3C-SiC (F-43m), Cu on Si's site, neutral, 3 unpaired electrons, 1e20 defects/cm³
functional: r²SCAN + T-matrix and Boltzmann transport
remark: this method missed its lab check; leaves out scattering by the defect's spin or reorientation; may not be converged in the phonon mesh
lattice contribution to the thermal conductivity at 200 K: 355 W/m-K
lattice contribution to the thermal conductivity at 400 K: 186 W/m-K
lattice contribution to the thermal conductivity at 600 K: 131 W/m-K